- Co4InS8 (001) (space group F-43m), 9.6 Å film: DFT (r2SCAN) work function 5.69 eV